Simulation summary

| crystal | symmetry | method | volume [Å³/atom] |
|---|---|---|---|
| tantalum platinum silicide (TaPtSi) | Pnma | MS-B86bl | 15.0 |